- Li2LaNpO6 [R-3, No. 148]: r²SCAN E_above_hull 50 meV per atom, cohesive energy per atom 5.70 eV atom⁻¹, ρ 5.96 g/cm³, spin-orbit-corrected formation energy per atom -2.897 eV atom⁻¹